Simulation summary

r2SCAN meta-GGA run on amorphous InGaZnO4, O atom (bonded to 1 In and 2 Ga; 2.61 Å from the defect) at an O vacancy holding two H (charge +2; as one H on metal and a hydroxyl; the missing O was bonded to 2 In, 1 Ga and 1 Zn; nearest metals In at 2.0 Å, Zn at 2.1 Å, Ga at 2.3 Å, In at 2.8 Å and Zn at 3.2 Å) (remark: such values missed their lab check; a learned potential made the glass) finished: ¹⁷O quadrupolar coupling constant C_Q = 6.41 MHz, EFG asymmetry parameter η = 0.45
r2SCAN+rVV10 run on HfO2:Gd (Pca2₁, 6.25% cation-site substitution, 1.56% of O sites vacant for charge balance), (111)-oriented film, ε = +2% (biaxial), one Hf30Gd2O63 special quasirandom structure, monodomain, x1 along the long cell axis, x3 along P referenced to fluorite (remark: not checked against measurements) finished: stiffness coefficient C44 = 83 GPa, stiffness coefficient C55 = 62 GPa, stiffness coefficient C66 = 104 GPa
HSE06 ΔSCF on r2SCAN+rVV10 geometries run on hydroxylated (-111) face of monoclinic-phase HfO2 bearing 2.3 terminal and 2.3 bridging OH groups per square nanometer, surface Hf atom (bonded to 6 O, and to O of the adsorbate; 1.6 Å below the adsorbate-free surface's top heavy atom; one of 3 alike) beside intact adsorbed W(CO)6, adsorbed at an areal density of 0.76/nm² (remark: its lab check passed, but had no case like this; a bond of the surface opens; less sure for a transition metal in a compound) finished: Hf 4f7/2 CLS relative to the substrate component = 0.11 eV
r2SCAN meta-GGA run on Cu [Fm-3m], Mg on Cu's site at the top of the slip by 1/6[11-2] on (111) (remark: not checked against measurements) finished: ΔE_seg (site adjacent to the fault plane, nearest position, negative = segregation favored) = -0.075 eV, Δγ per 1% of sites (dilute random solution estimate) = -3.7 mJ/m²
ωB97X-D3(BJ) run on bimolecular gas-phase addition step BH3 + MoO2Cl2 → MoH(O)(BH2O)Cl2 finished: r(B···H) in the product (cleaved bond) = 4.35 Å, Mayer bond order of the broken B-H bond in the product = 0.00, r(Mo–H) for the bond formed in the product = 1.66 Å, Mo–H Mayer bond order in the product (new bond) = 0.91, r(B–O) for the bond formed in the product = 1.35 Å, B–O Mayer bond order in the product (new bond) = 1.11
r2SCAN+rVV10 run on Si(110) surface with all other sites capped by H, band of the Si-H stretch of SiH bonded to three Si (2 modes per cell) at the reacting site after the step SiH2Cl2(g) → SiH2Cl* + Cl* (at two bonded surface atoms (bare Si and bare Si)), computational cell 1.3 nm² in area (remark: not checked against measurements; this method's intensities are noisy on Si and Ge, and weak ones by twofold or more; the product may have lower forms) finished: absolute IR intensity A per cell (E-field perpendicular to the surface) = 8.1 km/mol
HSE06 hybrid DFT run on 4H-carborundum [P6_3mc, no. 186], O_C–V_Si pair, 4H polytype, charge -1, spin 1/2, on the hexagonal site of C and the quasi-cubic site of Si, about C1 symmetry, nucleus: Si with 4 C at 1.83 to 1.90 Å, 1.83 Å from the atom with the most spin (remark: the isotropic part lacks core polarization) finished: smallest-magnitude principal value of the ²⁹Si hyperfine tensor = 29.9 MHz, intermediate-magnitude principal value of the ²⁹Si hyperfine tensor = 30.9 MHz, largest-magnitude principal component of A(²⁹Si) = 33.2 MHz
r2SCAN meta-GGA run on non-crystalline In–Ga–Zn oxide with [In]:[Ga]:[Zn] = 1:2:1, Ga atom (bonded to 4 O at 1.83 to 1.85 Å), pristine, quenched model 1 (remark: such values missed their lab check; a learned potential made the glass) finished: ⁷¹Ga quadrupole coupling C_Q (eQV_zz/h) = 11.1 MHz, EFG asymmetry parameter η = 0.74
HSE06 hybrid DFT run on β-trisilicon tetranitride, Ge_N, N site with 3 Si ligands, mean bond length 1.73 Å, net spin moment 1 μB when the charge is +2 and 0 μB when it is +1 (remark: one charge is never the lowest (negative U); such values missed their lab check) finished: reorganization energy in charge state +2, from the optimized geometry of charge state +1 = 0.73 eV, mean number of phonons emitted (Huang–Rhys factor) on relaxing in charge state +2 from the charge +1 geometry = 12, energy of the effective phonon mode at charge +2, 1D configuration coordinate for the +2/+1 transition = 52 meV, reorganization energy in charge state +1, from the optimized geometry of charge state +2 = 0.89 eV, mean number of phonons emitted (Huang–Rhys factor) on relaxing in charge state +1 from the charge +2 geometry = 13, energy of the effective phonon mode at charge +1, 1D configuration coordinate for the +2/+1 transition = 61 meV
harmonic transition-state theory on RPBE//rev-vdW-DF2 run on the reaction Al(N(CH3)2)Cl* → Al(N(CH3)2)* + Cl* on Al-terminated θ-CuAl2(001) (remark: the surface itself rearranges) finished: 200 °C forward rate constant, log10(k/s⁻¹) = 2.4, 300 °C forward rate constant, log10(k/s⁻¹) = 4.2, 400 °C forward rate constant, log10(k/s⁻¹) = 5.4, log₁₀(k_−1/s⁻¹), reverse step, per site with θ = 1 for each reacting adsorbate, T = 300 °C = 7.9
r2SCAN meta-GGA run on interfacial Co in the Cu(111)/TaN(111) coincidence cell (rocksalt TaN terminated by Ta), 1 solute per 0.72 nm², 13:9 surface unit cell match, twist angle 13.9°, TaN strain -2.3% and -2.3% (remark: not checked against measurements; an idealized interface, with no sites tried inside the TaN; the partner has distorted; the conductor would break within itself first) finished: free-surface segregation energy of a solute from a substitutional site in bulk Cu to the TaN fracture surface (negative if bound) = -0.43 eV
ωB97M-V//ωB97X-D3(BJ) run on gas-phase dissociative electron attachment e⁻ + SeCl(NHMe) → Se(NHMe) + Cl⁻ (remark: not checked against measurements) finished: thermochemical threshold at 0 K = -1.02 eV
HSE06 hybrid DFT run on B-Nb2O5 [C2/c], Cl on O's site, on the 8f site with 2 Nb neighbours at a mean 1.94 Å, with the pure elements as reservoirs (remark: not checked against measurements) finished: formation energy (EF = Eg/2) = 1.65 eV, most stable charge state with the Fermi level at midgap = 1 e, defect formation energy at the valence band maximum (q = +1) = -0.43 eV, defect formation energy at the valence band maximum (q = 0) = 3.18 eV
r2SCAN meta-GGA run on non-crystalline In–Ga–Zn oxide with [In]:[Ga]:[Zn] = 1:1:2, O atom (bonded to 1 In, 1 Ga and 2 Zn; 3.37 Å from the defect) at interstitial H (charge -1; as a hydroxyl; nearest metals Zn at 2.6 Å, Zn at 2.6 Å, Ga at 2.6 Å, Ga at 2.6 Å and In at 2.9 Å) (remark: such values missed their lab check; a learned potential made the glass; metals trap two of the electrons, and in HSE06 such forms are almost never as stable as charge +1; includes a lasting rearrangement of the glass) finished: ¹⁷O quadrupolar coupling constant C_Q = -4.70 MHz, EFG asymmetry parameter η = 0.67
harmonic transition-state theory on r2SCAN+rVV10//rev-vdW-DF2 run on the reaction Ru(CH3)Cp(CO)2* → Ru(CH2)Cp(CO)2* + H* on Ru(0001) (remark: the same calculation in rev-vdW-DF2 missed its lab check on barriers; it probably has a faster way to split) finished: 200 °C forward rate constant, log10(k/s⁻¹) = 11.1, 300 °C forward rate constant, log10(k/s⁻¹) = 11.4, 400 °C forward rate constant, log10(k/s⁻¹) = 11.6, log₁₀(k_−1/s⁻¹), reverse step, per site with θ = 1 for each reacting adsorbate, T = 300 °C = 3.8, reactive sticking coefficient at 300 °C (log10) = 0.0
r2SCAN+rVV10//rev-vdW-DF2 run on the reaction CF2O* → CF2* + O* on Ir(211) (remark: not checked against measurements) finished: energy change of the surface reaction, each species adsorbed on its own = -0.60 eV
CCSD(T)//ωB97X-D3(BJ) run on the gas-phase dissociative electron attachment e⁻ + PdS → Pd⁻ + S (remark: not checked against measurements) finished: thermochemical threshold at 0 K = 2.13 eV
r2SCAN meta-GGA run on non-crystalline In–Ga–Zn oxide with [In]:[Ga]:[Zn] = 1:3:6, 42 Zn atoms, pristine, quenched model 3 (remark: not checked against measurements; a learned potential made the glass) finished: atom-to-atom spread (1σ) of the initial-state Zn 1s shift = 0.20 eV, lowest Zn 1s core-electron binding energy (CEBE) shift from the site average in the initial-state picture = -0.66 eV, max. initial-state Zn 1s BE shift (vs. the mean of these Zn atoms) = 0.39 eV
GGA-PBEsol run on wz-Al0.67Sc0.33N with a cation-site La concentration of 8.33%, uniform switching path through layered-hexagonal, (0001) film, ε_biax = +1%, one quasirandom Al28Sc16La4N48 cell (remark: the same calculation in r2SCAN+rVV10 missed its lab check; real films switch at far lower fields) finished: intrinsic coercive field from max. dE/dP along the path, forward switching = 19.6 MV/cm, intrinsic Ec from the steepest slope of the path (backward) = 20.2 MV/cm
rev-vdW-DF2//r2SCAN+rVV10 run on Cl-covered Mo(110) (3.6 Cl atoms per nm² on the terrace), etch step *MoCl + *Cl → MoCl2(g) (the Mo is an adatom, and takes Cl from the terrace), periodic surface cell, 1.12 nm² in area (remark: not checked against measurements; a lower path may exist) finished: Ea = 0.85 eV, reverse barrier from the adsorbed products = 0.72 eV
LAK on r2SCAN geometries run on amorphous Ga-Zn-O with Ga:Zn = 1:2, H atom (neighbours Zn at 1.61 Å (which has 3 O), Zn at 1.75 Å (4 O); nearest O at 2.53 and 2.53 Å) at an O vacancy holding one H (charge 0; as H on metal; the missing O was bonded to 1 Ga and 2 Zn; nearest metals Zn at 1.4 Å, Zn at 2.0 Å, Ga at 2.6 Å, Ga at 3.2 Å and Zn at 3.5 Å) (remark: a learned potential made the glass; this form is never the stable one in HSE06) finished: Ns↑ − Ns↓ in the atom's PAW sphere = 0.002 electrons
transition-state theory on r2SCAN+rVV10 run on SiOₓ (amorphous, x = 1.5, cell formula Si44O66), reaction Si-O + H2O → Si-OH + H-O of one molecule with one Si-O bond, a single typical 1.64 Å bond between the attacked Si (bound to 4 O) and the leaving O (bound to 2 Si, bond angle 124°) (remark: not checked against measurements; the glass is a bond-switching model; the highest of 2 saddles; a higher saddle may lie on the way; no tunnelling or back reaction) finished: pre-exponential factor including the ZPE term at 25 °C (log10 of the value in s⁻¹) = 13.1, log10 of the rate constant in s⁻¹ from the pre-reaction complex at 400 °C = -3.5, log10(r/s⁻¹) for the per-bond rate r at 400 °C and an equilibrium gas pressure of 1 bar = -5.9, pre-exponential factor including the ZPE term at 400 °C (log10 of the value in s⁻¹) = 12.1, log10 of the rate constant in s⁻¹ from the pre-reaction complex at 900 °C = 2.8, log10(r/s⁻¹) for the per-bond rate r at 900 °C and an equilibrium gas pressure of 1 bar = -1.2
RPBE//rev-vdW-DF2 run on dissociation of adsorbed CH3CHCH into CH3CCH* and H* on Si-terminated t-MoSi2(112) (tetragonal) (remark: not checked against measurements) finished: energy change of the surface reaction, each species adsorbed on its own = 0.46 eV
LAK on r2SCAN geometries run on non-crystalline In–Ga–Zn oxide with [In]:[Ga]:[Zn] = 10:1:1, In atom (bonded to 6 O at 2.05 to 2.43 Å), pristine, quenched model 4 (remark: such values missed their lab check, which had only other elements; a learned potential made the glass) finished: C_Q(¹¹⁵In) = -337 MHz